DFT results

We ran TASK on a regular Si-Si bond near the SiO2/Si0.5Ge0.5(001) interface with Si0.5Ge0.5 strained to Si (Si0.5Ge0.5 side of interface 1, d = 1.6 Å) (remark: one site in one model; one charge is only metastable; the same calculation in HSE06 missed its lab check) and found that its transition level above valence band of Si0.5Ge0.5 (+1/0) is -1.94 eV.
We ran r2SCAN meta-GGA on a near-interface Si vacancy in a pseudomorphic Si0.5Ge0.5/Si(001) heterostructure (2.1 Å deep in Si0.5Ge0.5 from interface 1, site coordinated by 1 Ge and 3 Si) (remark: one site in one model; the same calculation in HSE06 missed its lab check) and found that its transition level above valence band of Si0.5Ge0.5 (0/-1) is 0.15 eV.
We ran HISS on a near-interface hydrogen interstitial in HfO2/SiO2/strained Si0.5Ge0.5(001) (lattice-matched in plane to Si) (1.3 Å into amorphous SiO2 from interface 1, the upper Si0.5Ge0.5(001) face against SiO2, bonded to 1 Si at charge +1 and to 1 Si at charge -1) (remark: one site in one model; one charge is only metastable; its rebonding leaves an atom further out short of a bond; the same calculation in HSE06 missed its lab check) and found that its transition level above valence band of Si0.5Ge0.5 (0/-1) is -0.09 eV.